{"compound": "the reaction MoO* → Mo* + O* on Mo(321)", "method": "harmonic transition-state theory on RPBE//rev-vdW-DF2", "log10 of the forward rate constant in s⁻¹ (200 °C)": 7.1, "log10 of the forward rate constant in s⁻¹ (300 °C)": 8.1, "log10 of the forward rate constant in s⁻¹ (400 °C)": 8.8, "log10 of the backward rate constant in s⁻¹ (300 °C, per site at unit coverages)": 9.8}
{"compound": "NiSi(111), Ni/Si-terminated: cyclo[C(CH2CH3)(SiCl2)CHCHCHCH]* → cyclo[C(CH2CH3)(SiCl)CHCHCHCH]* + Cl*", "method": "harmonic transition-state theory on rev-vdW-DF2", "remark": "this method missed its lab check on barriers; the saddle has no imaginary mode on a rigid slab; the barrier may be too low, as DFT didn't follow the whole path", "log10 of the forward rate constant in s⁻¹ (200 °C)": 10.5, "log10 of the forward rate constant in s⁻¹ (300 °C)": 10.9, "log10 of the forward rate constant in s⁻¹ (400 °C)": 11.1}
{"compound": "the reaction Ru(Me-amd)2(CO)2* + O* → Ru(Me-amd)(CO)2* + CH3NC(CH3)(O)NCH3* on Ru(10-11)", "system": "Me-amd: N,N'-dimethylacetamidinate", "method": "harmonic transition-state theory on RPBE//rev-vdW-DF2", "remark": "the saddle is only one stage's, and another may be higher; DFT didn't follow the whole path", "log10 of the forward rate constant in s⁻¹ (200 °C, per site at unit coverages)": -7.2, "log10 of the forward rate constant in s⁻¹ (300 °C, per site at unit coverages)": -3.8, "log10 of the forward rate constant in s⁻¹ (400 °C, per site at unit coverages)": -1.4, "log10 of the backward rate constant in s⁻¹ (300 °C, per site at unit coverages)": -5.2}
{"compound": "Al–Cl bond cleavage in adsorbed Al(CH3CH(CH2)CH3)Cl to give adsorbed Al(CH3CH(CH2)CH3) and Cl on Al/Ni-terminated NiAl(110)", "method": "harmonic transition-state theory on rev-vdW-DF2", "remark": "this method missed its lab check on barriers; no saddle was found on the path", "log10 of the forward rate constant in s⁻¹ (200 °C)": 8.3, "log10 of the forward rate constant in s⁻¹ (300 °C)": 9.2, "log10 of the forward rate constant in s⁻¹ (400 °C)": 9.9, "log10 of the backward rate constant in s⁻¹ (300 °C, per site at unit coverages)": 13.1}
{"compound": "the reaction CH3C(CH2)NC(CH3)NC(CH2)CH3* → CH3C(CH2)NC(CH3)NC(CH2)CH2* + H* on Ni-terminated δ-Ni2Si(100) (axes b < a < c)", "method": "harmonic transition-state theory on rev-vdW-DF2", "remark": "this method missed its lab check on barriers", "log10 of the forward rate constant in s⁻¹ (200 °C)": 5.5, "log10 of the forward rate constant in s⁻¹ (300 °C)": 6.7, "log10 of the forward rate constant in s⁻¹ (400 °C)": 7.6, "log10 of the backward rate constant in s⁻¹ (300 °C, per site at unit coverages)": 8.2}
{"compound": "reaction Ir(acac)3* + O* → Ir(acac)2* + CH3C(O)2CHC(CH3)O* on Ir(211)", "system": "acac: acetylacetonate", "method": "harmonic transition-state theory on RPBE//rev-vdW-DF2", "remark": "the path may rise further; only an estimate, as no saddle converged; further bonds break past the saddle", "log10 of the forward rate constant in s⁻¹ (200 °C, per site at unit coverages)": -16.6, "log10 of the forward rate constant in s⁻¹ (300 °C, per site at unit coverages)": -11.6, "log10 of the forward rate constant in s⁻¹ (400 °C, per site at unit coverages)": -8.0, "log10 of the backward rate constant in s⁻¹ (300 °C, per site at unit coverages)": -21.3}
{"compound": "dissociation of adsorbed Mo(NH3)(PF3)2 into adsorbed Mo(NH2)(PF3)2 and H on Mo/N-terminated β-Mo2N(001)", "method": "harmonic transition-state theory on r²SCAN+rVV10//rev-vdW-DF2", "remark": "the same calculation in rev-vdW-DF2 missed its lab check on barriers", "log10 of the forward rate constant in s⁻¹ (200 °C)": 3.3, "log10 of the forward rate constant in s⁻¹ (300 °C)": 4.9, "log10 of the forward rate constant in s⁻¹ (400 °C)": 6.1, "log10 of the backward rate constant in s⁻¹ (300 °C, per site at unit coverages)": -0.8}
{"compound": "the reaction CHOH* → CH* + OH* on Si-terminated IrSi(011) (axes b < a < c)", "method": "harmonic transition-state theory on RPBE//rev-vdW-DF2", "log10 of the forward rate constant in s⁻¹ (200 °C)": 11.6, "log10 of the forward rate constant in s⁻¹ (300 °C)": 11.7, "log10 of the forward rate constant in s⁻¹ (400 °C)": 11.9, "log10 of the backward rate constant in s⁻¹ (300 °C, per site at unit coverages)": 4.5}
{"compound": "transfer of CH2CHCCH2 from adsorbed Rh(CH2CHCCH2) to the Rh(211) surface, leaving a Rh adatom", "method": "harmonic transition-state theory on RPBE//rev-vdW-DF2", "log10 of the forward rate constant in s⁻¹ (200 °C)": 5.5, "log10 of the forward rate constant in s⁻¹ (300 °C)": 6.7, "log10 of the forward rate constant in s⁻¹ (400 °C)": 7.6, "log10 of the backward rate constant in s⁻¹ (300 °C, per site at unit coverages)": 12.1}
{"compound": "reaction Al(iPr-amd)(CH3)* → Al(CH3)* + iPr-amd* on Cu(111)", "system": "iPr-amd: N,N'-diisopropylacetamidinate", "method": "harmonic transition-state theory on RPBE//rev-vdW-DF2", "remark": "the saddle has no imaginary mode on a rigid slab", "log10 of the forward rate constant in s⁻¹ (200 °C)": -7.0, "log10 of the forward rate constant in s⁻¹ (300 °C)": -3.7, "log10 of the forward rate constant in s⁻¹ (400 °C)": -1.4, "log10 of the backward rate constant in s⁻¹ (300 °C, per site at unit coverages)": 7.4}
{"compound": "dissociation of adsorbed O2 into 2 adsorbed O atoms on W(110)", "method": "harmonic transition-state theory on r²SCAN+rVV10//rev-vdW-DF2", "remark": "the same calculation in rev-vdW-DF2 missed its lab check on barriers; it probably has a faster way to split; the saddle is mainly another motion than the bond's breaking", "log10 of the forward rate constant in s⁻¹ (200 °C)": 11.6, "log10 of the forward rate constant in s⁻¹ (300 °C)": 11.8, "log10 of the forward rate constant in s⁻¹ (400 °C)": 11.9, "log10 of the backward rate constant in s⁻¹ (300 °C, per site at unit coverages)": -53.5, "log10 of the reaction probability per collision from the gas (300 °C)": 0.0}
{"compound": "*Al(C2H5)2I → *Al(C2H5)I + *C2H5 on the Al-terminated (110) facet of Al3Ta", "method": "harmonic transition-state theory on RPBE//rev-vdW-DF2", "remark": "no saddle was found on the path", "log10 of the forward rate constant in s⁻¹ (200 °C)": 12.3, "log10 of the forward rate constant in s⁻¹ (300 °C)": 12.5, "log10 of the forward rate constant in s⁻¹ (400 °C)": 12.7, "log10 of the backward rate constant in s⁻¹ (300 °C, per site at unit coverages)": 11.5, "log10 of the reaction probability per collision from the gas (300 °C)": -1.3}
{"compound": "AlCl3I(a) → AlCl2I(a) + Cl(a) on Al3Sc(111)-Al/Sc", "method": "harmonic transition-state theory on RPBE//rev-vdW-DF2", "log10 of the forward rate constant in s⁻¹ (200 °C)": 8.8, "log10 of the forward rate constant in s⁻¹ (300 °C)": 9.5, "log10 of the forward rate constant in s⁻¹ (400 °C)": 9.9, "log10 of the backward rate constant in s⁻¹ (300 °C, per site at unit coverages)": 4.0}
{"compound": "reaction Ti(N(CH3)2)2Cl2* → Ti(N(CH3)2)Cl2* + N(CH3)2* on N/Ti-terminated TiN(100)", "method": "harmonic transition-state theory on r²SCAN+rVV10//rev-vdW-DF2", "remark": "the same calculation in rev-vdW-DF2 missed its lab check on barriers", "log10 of the forward rate constant in s⁻¹ (200 °C)": -4.6, "log10 of the forward rate constant in s⁻¹ (300 °C)": -1.4, "log10 of the forward rate constant in s⁻¹ (400 °C)": 0.9, "log10 of the backward rate constant in s⁻¹ (300 °C, per site at unit coverages)": 6.2, "log10 of the reaction probability per collision from the gas (300 °C)": 0.0}
{"compound": "Ti(CH3)I3* + H* → TiI3* + CH4* on Al-terminated Al3Ti(110)", "method": "harmonic transition-state theory on RPBE//rev-vdW-DF2", "remark": "a lower path, on which other bonds change too, may exist", "log10 of the forward rate constant in s⁻¹ (200 °C, per site at unit coverages)": 2.4, "log10 of the forward rate constant in s⁻¹ (300 °C, per site at unit coverages)": 4.4, "log10 of the forward rate constant in s⁻¹ (400 °C, per site at unit coverages)": 5.9, "log10 of the backward rate constant in s⁻¹ (300 °C, per site at unit coverages)": -5.8}
{"compound": "Cl loss from SiBr2Cl* to give SiBr2* and Cl* on Si-terminated C49-TiSi2(021) (a axis shortest, b axis longest)", "method": "harmonic transition-state theory on RPBE//rev-vdW-DF2", "remark": "the saddle has no imaginary mode on a rigid slab; the barrier may be too low, as DFT didn't follow the whole path", "log10 of the forward rate constant in s⁻¹ (200 °C)": 6.1, "log10 of the forward rate constant in s⁻¹ (300 °C)": 7.2, "log10 of the forward rate constant in s⁻¹ (400 °C)": 8.0, "log10 of the backward rate constant in s⁻¹ (300 °C, per site at unit coverages)": 2.7}